Computed values

We ran DFT-PBEsol on a thin film exposing the (110) face of vanadium dioxide (VO2) (~13 Å thick) and found that its work function Φ is 5.41 eV. We ran DFT-PBEsol on Zr5TiN6 (space group P-6) and found that its mean density of states in a window of roughly ±0.4 eV centred on E_F is 0.556 states/eV per atom and its formation energy referenced to the P-62m phases of TiN and ZrN is 25.99 meV/atom. When Rh2O3(II)-type Fe2O3 (space group Pbcn) is calculated with HISS, the computed largest eigenvalue gap in the neighborhood of the Fermi level is 3.204 eV, the computed energy separation between the highest filled and lowest empty states is 3.204 eV and the largest local magnetic moment (spin contribution) is 4.239 μB. In experiments on Fe2O3 (R-3c), the band gap is 2.3 eV. In experiments on Fe2O3 (hematite, R-3c), the ordered moment is 4.9 μB (for Fe, bulk). When a vanadium-on-Ta substitution in IrTaSi (space group Pnma, #62) (1 in every 8 substituted) is calculated with TM (remark: doubtful: it includes the strain energy of another functional's geometry), the substitutional energy is 0.58 eV. When InTi3 (space group Pm-3m, #221) is calculated with DFT-HSE06 (remark: doubtful: it includes the strain energy of another functional's geometry), the E_form is -0.11 eV per atom. We ran DFT-HSE06 on a neutral Ta-on-Al antisite (TaAl) in Al2WTa5C4 (space group P-3m1, #164) (48-atom supercell, referenced to the pure elements) (remark: doubtful: it includes the strain energy of another functional's geometry) and found that its formation energy E_f is 0.77 eV. When RuLa(11-20) (space group P6_3/mmc, #194) (9.7 Å thick film) is calculated with DFT-PBEsol, the work function Φ is 2.85 eV. We ran optB88-vdW on AlScN2(101) (space group P4/nmm, #129) (11.5 Å thick film) (remark: doubtful: it includes the strain energy of another functional's geometry) and found that its surface formation energy is 2.92 J/m2. We ran v2-sregTM on Ir substituting for Rh in ScHfRhCo (space group F-43m) (1 in 8) and found that its mean density of states in a window of roughly ±0.4 eV centred on E_F is 0.508 states/eV per atom, its electron spin polarization in an energy window around E_F is 32.90 %, its total spin moment m_s of the cell is 8.35 μB and its largest local magnetic moment (spin contribution) is 1.233 μB. When a Bi-on-Se substitution (BiSe) (site 6 of 9) in Sn3Ti2SSe9 (space group P1, #1) (1 in every 18 substituted) is calculated with N12 (remark: doubtful: it includes the strain energy of another functional's geometry), the substitutional energy is -0.28 eV. When Ti3HfAs2P2(11-20) (space group P3m1, #156) (7.1 Å thick film) is calculated with optB88-vdW (remark: doubtful), the work function Φ is 4.42 eV. We ran DFT-r2SCAN on VTaO5 (space group Pmc2_1, #26) and found that its a is 3.408 Å, its b is 5.155 Å and its lattice constant c is 12.16 Å.